Calculated properties

Calculations on Ba1 Pt2 Sb2 (C2/m) with PBEsol yield a volume of 23.7 Å³ per atom.
With HSE06, we obtain for K2 Pb1 Se4 Sn2 (C2/m) a volume of 31.6 Å³ per atom.
With PBEsol, we obtain for Al2 In1 Ir2 Ni1 Ti3 (Amm2) a volume of 15.1 Å³ per atom.
Calculations on Al1 Mn2 Si1 (P4/mmm) with PET-OMat-S (machine-learned potential) yield a volume of 11.9 Å³ per atom.
Calculations on Ba2 O7 Ta2 (C2/m) with HSE06 yield a volume of 20.6 Å³ per atom.
With Stillinger-Weber (force field), we obtain for Hg4Zn2Se3Te2S (Cm) a volume of 27.3 Å³ per atom.
Calculations on Au3 K1 Na2 P2 (R-3m) with SevenNet-0+D3(BJ) (machine-learned potential) yield a volume of 22.4 Å³ per atom.
With PBEsol, we obtain for Mg4Ag4BiSb3 (I4mm) a volume of 22.0 Å³ per atom.